Calculated properties

| formula | system | theory | remark | core-level Ru 3d5/2 binding-energy shift (relative to the substrate's own line) [eV] |
|---|---|---|---|---|
| pristine RuAl (110) facet | surface Ru atom (bonded to 6 Al and 4 Ru, and to F of the adsorbate; level with the adsorbate-free surface's top heavy atom; one of 2 alike) beside reacted MoF6 (split into F5Mo (on Al and Ru) and F (on Al and Ru)), coverage 1.00 × 10¹⁴ cm⁻² | RPBE ΔSCF on r2SCAN+rVV10 geometries | its lab check passed, but had no case like this; other products may be lower | -0.15 |